Calculated properties

The Se PKA in tungsten diselenide (2H, PKA with 3 W neighbours, 150 atoms, T = 0 K, r2SCAN+rVV10 lattice, ≈3° from the reverse of one bond vector, 98° from the closest bond vector, θ<sub>c</sub> = 133°, passing 2.3 Å from the Se atom 3.0 Å ahead, one run with E<sub>PKA</sub> = 10.9 eV) was studied in r²SCAN molecular dynamics, where its number of selenium vacancies remaining equals 1, its number of tungsten vacancies remaining equals 0.00, its number of surviving interstitials, off-site atoms and antisites equals 1, its number of atoms that replaced another atom of the same element equals 0.00 and its final PKA displacement equals 6.4 angstrom.